Computed values

At the r²SCAN level, substitutional W at the In site with added H near the interface between amorphous Al2O3 and bixbyite In2O3(001) (0.9 Å deep in bixbyite-phase In2O3, relative to interface 1) (remark: one site in one model; shallow levels aren't counted; the passivant doesn't stay bonded at the defect; its depth differs with its charge) shows a charge state stable throughout the bixbyite In2O3 bandgap of 4 e.